DFT results

According to r2SCAN+rVV10, the (111) surface of cubic Rb2SbCl6 in Fm-3m (t_film = 11.7 Å) has a surface formation energy of 0.2 J m⁻².
According to DFT (r2SCAN), neutral V_O (4-fold site) in orthorhombic yttrium orthoaluminate in Pnma (40-atom supercell, elemental reference states) has an E_form of 7.1 eV.
According to HSE06@PBE, the (10-10) surface of wurtzite gallium(III) nitride (t_film = 8.4 Å) has a VBM depth below vacuum of 6.5 eV. When GaN (P63mc) is measured, the ionisation energy is 7.5 eV (p-type; sum of electron affinity and band gap).
At the PET-MAD-S 1.6 (machine-learned potential) level, the (0001) surface of TaGeSi in P3212 (4.4 Å film) shows a surface formation energy of 2.0 J m⁻².